Computed values

| compound | symmetry | system | functional | remark | result |
|---|---|---|---|---|---|
| BiSb | R3m | (112̄0) face, 13.3 Å film | PET-OMAD-S (machine-learned potential) | - | surface formation energy 0.41 J/m^2 |
| SiGeO₄ | I4₁md | - | DFT (LDA) | - | volume 8.5 Å3/atom |
| SnGe₃ | R3m | - | PET-MAD-S 1.6 (machine-learned potential) | - | volume 26.1 Å3/atom |
| θ-Al2O3 | C2/m | (100) surface, 17.4 Å film | DFT (LDA) | - | ionization potential 7.17 eV |
| InGaSe₂ | P3m1 | two-dimensional (2D) nanosheet, 4 layers | DFT-HSE06 | - | calculated Eg^dir 1.379 eV |
| rock-salt MgSe | - | (001) face, 13.6 Å film | MACE-MPA-0+D3(BJ) (machine-learned potential) | - | surface formation energy 0.59 J/m^2 |
| wurtzite InSb | - | (101̄0) face, 8.0 Å film | DFT-PBEsol | - | surface formation energy 0.37 J/m^2 |
| rutile SnO2 | P42/mnm | (110) surface, 10.2 Å film | rigid-ion Morse (force field) | - | surface formation energy 1.94 J/m^2 |
| InGaN₂ | Cm | (010) face, 6.7 Å film | RPBE | - | ionization potential 5.37 eV |
| In₂Ga₂AlP₅ | Imm2 | (010) face, 4.0 Å film | TPSS | - | ionization potential 5.38 eV |
| BiSb₃STe₅ | R3m | Se_Te center (site 1 of 5), 1 in 20 | PBE+D3(BJ) | - | lattice parameter a 4.224 Å; doped-site bond distance d_avg, averaged over the 3 nearest neighbours 2.834 Å; relative change in mean atomic volume -0.713 % |
| Sr₂ZrSnO₆ | I4/m | (100) face, 5.8 Å film | DFT-PBE | - | surface formation energy 0.91 J/m^2 |
| magnesite (MgCO₃) | - | Liᵢ⁰ center, 40-atom cell, from the pure elements | DFT-PBE | - | defect formation enthalpy ΔHf 1.43 eV |
| MgZnO2 | P-4m2 | F substituting for O, 1 in 16 | DFT-PBE | doubtful | substitutional energy 0.21 eV |
| GaAlSb₂ | R3m | (112̄0) face, 8.7 Å film | DFT-PBEsol | - | surface formation energy 0.59 J/m^2 |
| SnGeO4 | C2 | - | HSE06@PBE | - | calculated bandgap 4.15 eV |
| GaAlN₂ | P3m1 | Al_Ga⁰ center (site 2 of 2), 32-atom cell | PBE0@PBE | - | calculated largest gap near EF 4.732 eV; calculated electronic gap between occupied and empty levels 4.732 eV |
| pyrite-type PdSb₂ | - | (001) face, 12.9 Å film | DFT-PBE | - | DOS within ~0.2 eV of EF 0.313 states/eV per atom |
| TiW₃Al₂C₂ | P3m1 | - | PET-OMat-S (machine-learned potential) | - | lowest zone-center optical phonon frequency (negative if imaginary) 58.15 cm⁻¹ |
| Mg₄ZnO₅ | C2/m | (100) face, 17.2 Å film | DFT (LDA) | - | electron affinity (EA) 4.50 eV |
| TaSe₂ | - | V_Ta⁰ center in a sheet, 36-atom cell, Se-rich | PET-OMAD-S (machine-learned potential) | - | defect formation enthalpy ΔHf 0.79 eV |
| BeZnO₂ | I4̄2d | (110) face, 7.5 Å film | DFT (LDA) | - | electron affinity (EA) 3.97 eV |
| CsI | Fm-3m | neutral I vacancy, 32-atom cell | PBEsol+D3(BJ) | - | total spin magnetic moment of the cell 0.959 Bohr magnetons; maximum local spin moment 0.006 Bohr magnetons |
| InAlAs2 | P-3m1 | (10-10) surface, 6.7 Å film | DFT-PBEsol | doubtful | DOS within ~0.2 eV of EF 0.384 states/eV per atom |
| GaAl₅N₆ | - | (101̄0)-oriented slab, about 9 Å thick ({11-20} on the underlying hexagonal axes) | DFT-HSE06 | - | ionization potential 6.68 eV |
| PbFI | - | Bi substituting for Pb in a sheet, under +1.5% of biaxial strain in its plane, 1 in 8 | PW91 | doubtful | ionization potential 5.19 eV |
| Sn₃S₂Se₄ | Cm | two-dimensional (2D) nanosheet, 2 layers | DFT (LDA) | doubtful | ionization potential 5.96 eV |
| InSc2AlO6 | R3 | - | MACE-MPA-0 (machine-learned potential) | - | volume 11.4 Å3/atom |
| Na₆CdCl₈ | Fm3̄m | - | PBEsol+D3(BJ) | - | K0 26 GPa |
| Fe₂CoNi | Cmcm | (001) face, 6.1 Å film | DFT-PBEsol | - | work function φ 4.93 eV |
| Mo₂SSe₃ | P3m1 | V_Mo⁰ center (next to 6 Se), 24-atom cell, from the pure elements | PBE+D3(BJ) | - | defect formation enthalpy ΔHf 5.19 eV |
| InGaAsSb | R3m | Hg_In center, 1 in 7 | PBE+D3(BJ) | doubtful: it includes the strain energy of another functional's geometry | substitutional energy 0.94 eV |